Simulation summary

Task: estimate the DFT (r2SCAN) result for LaTaNbRu2 (I-4m2).
Answer: size of the Ta NMR quadrupolar coupling CQ 2050 MHz, highest-frequency Ta NQR line 439 MHz, principal EFG component Vzz at the Nb site 10.5 ×10²¹ V/m², Nb quadrupolar asymmetry parameter ηQ 0.00, size of the Nb NMR quadrupolar coupling CQ 81.3 MHz and highest-frequency Nb NQR line 13.5 MHz

Task: estimate the hybrid DFT (HSE06) result for Ba2MnIr3O12 (R-3m).
Answer: calculated bandgap 0.00 eV

Q: What does r²SCAN + SOC give for Na2Mg2BiAs (P4mm)?
A: The spin splitting of the valence band is 0.00 meV, the spin splitting of the conduction band is 31 meV and the linear spin-splitting coefficient of the conduction band is 1.1 eV Å.

Task: estimate the DFT (r2SCAN) result for SrRh3Sb2 (C2/m).
Answer: ρλ figure of merit along the worst transport axis 76.3 ×10⁻¹⁶ Ω m²